## CuBS2 (space group I-42d), neutral B-on-Cu antisite, 32-atom cell
r²SCAN results
remark: doubtful: the moment doesn't fit the electron count, so bands are partly filled on this k-mesh
net spin moment of the cell: 0.664 μB
largest spin moment on one atom: 0.122 μB

## MoRu2Al (space group Fm-3m), In substituting for Al, 1 in 8
GGA-PBE results
density of states within about 0.4 eV of the Fermi level: 0.795 states/eV per atom

## Mo4S5Se3 (space group P3m1), neutral Se vacancy (site 2 of 3), 36-atom cell, from the pure elements
PET-OMat-S (machine-learned potential) results
remark: doubtful: it includes the strain energy of another functional's geometry
defect formation energy: 2.35 eV

## indium oxide In$_{2}$O$_{3}$ (space group Pbcn), (100) slab, 16.0 Å film
GGA-PBE results
electron affinity: 4.98 eV
observed: In2O3 (Ia-3): electron affinity = 4.45 eV

## ordered Ga$_{0.5}$Al$_{0.5}$Sb (space group Cm), (010) slab, 8.4 Å film
GGA-PBE results
work function: 4.41 eV

## thallium chloride TlCl (space group Cmcm), lead replacing thallium, under -0.5% of biaxial strain in the (100) plane, 25% Pb
GGA-PBEsol results
computed widest gap near the Fermi level: 1.044 eV
computed gap between filled and empty levels: 0.000 eV
observed: undoped TlCl (CsCl structure, Pm-3m): band gap = 3.25 eV (4.2 K, indirect, X6+ to R6-)

## tantalum silicide TaSi$_{2}$ (space group P3$_{2}$12), neutral silicon vacancy, 27-atom cell, Ta-rich
r²SCAN results
defect formation energy: 1.47 eV

## hexagonal diamond Sn, (0001) slab, 11.3 Å film, hydrogen-capped
vdW-DF-C09 results
remark: doubtful
density of states within about 0.2 eV of the Fermi level: 0.025 states/eV per atom

## WSSe (space group P$\bar{3}$m1), 2D form, 2 layers
DFT-LDA results
ionization energy: 5.88 eV

## copper telluride CuTe (space group Fm$\bar{3}$m), (110) slab, 5.7 Å film
GGA-PBEsol results
work function: 4.72 eV

## CaCl2 (space group Fm-3m), neutral Ca vacancy, 24-atom cell
BLYP results
net spin moment of the cell: 0.019 μB
largest spin moment on one atom: 0.001 μB

## ordered CdSn$_{0.5}$Ge$_{0.5}$O$_{3}$ (space group R3)
MACE-MPA-0 (machine-learned potential) results
energy of formation: -1.52 eV/atom

## PbCl2-type CaF$_{2}$, (010) slab, 7.1 Å film
GGA-PBEsol results
electron affinity: 1.23 eV

## GaCsS$_{2}$-mC16, (001) slab, 13.8 Å film
GGA-PBE results
mean distance to the nearest neighbour: 2.617 Å
distance between the film's outermost nuclei: 12.76 Å
shortest distance between two atoms: 2.142 Å

## Nb2GaC MAX phase (space group P63/mmc)
GGA-PBEsol results
density of states within about 0.4 eV of the Fermi level: 0.417 states/eV per atom

## InAl2As2Sb (space group Imm2), (100) surface, 8.4 Å film
DFT-LDA results
remark: doubtful: it includes the strain energy of another functional's geometry
surface energy: 0.73 J/m2

## MoGeSi (space group I4mm), (110) slab, 4.6 Å film
vdW-DF-C09 results
density of states within about 0.2 eV of the Fermi level: 0.716 states/eV per atom

## Rh-Bi compound RhBi, film, in (10$\bar{1}$0) orientation,, about 7 Å thick
RPBE results
work function: 3.98 eV

## ordered Ga$_{0.5}$Al$_{0.5}$N (space group P3m1)
r²SCAN results
lattice constant a: 3.143 Å
lattice constant c: 5.093 Å
density: 4.752 g/cm³
mean distance to the nearest neighbour: 1.906 Å
mean distance from Al to its 4 nearest neighbours: 1.901 Å

## InCuSSe (space group R3m)
PET-MAD-S 1.6 (machine-learned potential) results
lowest optical phonon at the zone centre (negative if imaginary): 32.85 cm⁻¹

## ZrTiCoSi2 (space group I-4m2)
r²SCAN results
density of states within about 0.2 eV of the Fermi level: 0.574 states/eV per atom
spin polarisation near the Fermi level: 53.65 %
largest spin moment on one atom: 1.187 μB

## AuAsO$_{3}$ (space group C2/c)
GGA-PBE results
density: 4.925 g/cm³
mean distance to the nearest neighbour: 1.768 Å
lattice constant a: 12.59 Å
lattice constant b: 14.20 Å
lattice constant c: 4.863 Å
β of the conventional cell: 97.14 °

## ordered In$_{0.5}$GaAl$_{0.5}$O$_{3}$ (space group R3), neutral gallium vacancy (site 1 of 2), 40-atom cell
GGA-PBEsol results
net spin moment of the cell: 2.999 μB
largest spin moment on one atom: 0.344 μB

## Ga$_{2}$InPAs$_{2}$ (space group P3m1), (11$\bar{2}$0) slab, 8.1 Å film
PW91 results
remark: doubtful: it includes the strain energy of another functional's geometry
surface energy: 0.48 J/m2

## sodium gold oxide Na$_{3}$AuO (space group Pm$\bar{3}$m)
GGA-PBE results
shear modulus (Hill average): 23.88 GPa
Young's modulus (Hill average): 58.90 GPa
elastic constant C11: 73.80 GPa
elastic constant C12: 18.37 GPa
elastic constant C44: 21.61 GPa
highest zone-centre vibration of the computed cell: 371.6 cm⁻¹

## InBP$_{2}$, film, in (11$\bar{2}$0) orientation,, about 7 Å thick (on the ordered crystal's own axes), with Sb for the outermost P
GGA-PBEsol results
ionization energy: 4.76 eV

## Sr4In2PN (space group Amm2), (010) surface, 7.9 Å film
r2SCAN+SOC results
remark: doubtful: it includes the strain energy of another functional's geometry
surface energy: 0.61 J/m2

## VNiSi (space group F-43m), (110) surface, 3.9 Å film
GGA-PBE results
surface energy: 1.95 J/m2

## HfSiTe (space group P4/nmm), neutral tellurium vacancy, 24-atom cell, from the pure elements
PBE+D3(BJ) results
defect formation energy: 3.37 eV

## lanthanum manganese iron silicide La$_{2}$MnFeSi$_{2}$ (space group P$\bar{4}$m2)
GGA-PBE results
density of states within about 0.4 eV of the Fermi level: 0.948 states/eV per atom
spin polarisation near the Fermi level: -40.62 %
largest spin moment on one atom: 1.832 μB

## Cu-Al compound CuAl$_{7}$ (space group P2/m), tin replacing aluminum (site 2 of 5), 1 in 28
GGA-PBEsol results
lattice constant a: 4.877 Å
lattice constant b: 2.863 Å
lattice constant c: 9.199 Å
mean distance from the doped site to its 12 nearest neighbours: 2.927 Å
change in volume per atom: 1.975 %

## GdGaO3 (space group C2/m)
r2SCAN+D3(BJ) results
remark: doubtful: it includes the strain energy of another functional's geometry
energy of formation: -2.91 eV/atom